Simulation summary

When CsCl-type lithium fluoride (external pressure of 6 GPa) is calculated with DFT (PBEsol), the enthalpy difference with respect to the B1 phase is 284.3 meV/atom.